Simulation summary

Task: estimate the GGA-PBEsol result for diffusion of the Al self-interstitial along the Σ9 (221)[1-10] symmetric tilt grain boundary in CsCl-type RuAl (remark: not checked against measurements; the defect's lowest form includes an antisite, and might come apart).
Answer: segregation energy of the defect from the RuAl lattice interior (negative = trapped at the boundary) -5.26 eV

Task: estimate the GGA-PBEsol result for diffusion of the Al vacancy along the coincidence interface of RuAl(110) with Ti-terminated TiN(111) (matched at 13:21 surface cells, rotated by 11.3°, TiN strained by 1.7% and -1.2%) (remark: the same calculation in r2SCAN missed its lab check; an idealized interface; not relaxed in its magnetic state).
Answer: segregation energy of the defect from the RuAl lattice interior (negative = trapped at the boundary) -1.00 eV